crystal	symmetry	theory	bulk modulus B0 [GPa]
cubic intermetallic YScIrNi	No. 216	MACE-MPA-0 (machine-learned potential)	115
trigonal rubidium gold selenide (RbAu3Se2)	No. 164	HSE06	9